Q: What does RPBE on rescaled r2SCAN geometries give for a freestanding 1.78 nm (111) film of Ir in Fm-3m, cubic (slab of 8 atomic layers, ordered H adlayer (7.8 atoms/nm²) on the top surface) (remark: not checked against measurements)?
A: The energy of adsorption per hydrogen atom from 1/2 H2, negative when bound, neglecting zero-point vibrations is -0.35 eV.

Task: estimate the PBEsol on rescaled r2SCAN geometries result for a freestanding 1.84 nm (111) film of CoSi2 in Fm-3m, cubic (slab of 18 atomic layers cleaved to leave Si 0.77 Å above the underlying Co plane on each face, upper face carrying an ordered array of 8.2 H adatoms per nm²) (remark: not checked against measurements).
Answer: energy of adsorption per hydrogen atom from 1/2 H2, negative when bound, neglecting zero-point vibrations -0.48 eV

Q: What does PBEsol on rescaled r2SCAN geometries give for a freestanding 0.59 nm (101) film of MoSi2 in I4/mmm, tetragonal (slab of 6 atomic layers cleaved to leave Si 0.99 Å above the underlying Mo plane on each face, upper face carrying an ordered array of 7.4 H adatoms per nm²) (remark: not checked against measurements)?
A: The energy of adsorption per hydrogen atom from 1/2 H2, negative when bound, neglecting zero-point vibrations is -0.66 eV.

Task: estimate the PBEsol on rescaled r2SCAN geometries result for a freestanding 0.76 nm (100) film of Rh in Fm-3m, cubic (slab of 4 atomic layers, ordered H adlayer (6.9 atoms/nm²) on the top surface) (remark: not checked against measurements).
Answer: energy of adsorption per hydrogen atom from 1/2 H2, negative when bound, neglecting zero-point vibrations -0.75 eV

Task: estimate the RPBE on rescaled r2SCAN geometries result for a freestanding 0.63 nm (110) film of AlRu in Pm-3m, cubic (slab of 3 atomic layers, ordered H adlayer (7.9 atoms/nm²) on the top surface) (remark: not checked against measurements).
Answer: energy of adsorption per hydrogen atom from 1/2 H2, negative when bound, neglecting zero-point vibrations -0.57 eV

Q: What does PBEsol on rescaled r2SCAN geometries give for a freestanding 1.11 nm (0001) film of MoP in P-6m2, hexagonal (7 atomic layers thick, Mo-terminated top and bottom, top side covered with 5.5 ordered H adatoms per nm²) (remark: not checked against measurements)?
A: The energy of adsorption per hydrogen atom from 1/2 H2, negative when bound, neglecting zero-point vibrations is -0.99 eV.

Q: What does RPBE on rescaled r2SCAN geometries give for a freestanding 1.02 nm (100) film of Al3Sc in Pm-3m, cubic (5 atomic layers thick, Al-terminated top and bottom, top side covered with 6 ordered H adatoms per nm²) (remark: not checked against measurements)?
A: The energy of adsorption per hydrogen atom from 1/2 H2, negative when bound, neglecting zero-point vibrations is 0.09 eV.